We ran r²SCAN with HSE06 band edges on BP (110) contacted by MoSi2 (remark: this method failed a lab check: a barrier's change between two contacts on one III–V crystal; this method failed a lab check: a barrier's change between two nitrides or other such compounds on Si or Ge) and found that its electron barrier height is 1.53 eV and its hole barrier height is 0.419 eV. When a film of Ir (111) on polar orthorhombic hafnia-type ZrO2 (100) is calculated with r²SCAN+rVV10 with HSE06 band edges, the electron barrier height is 2.28 eV.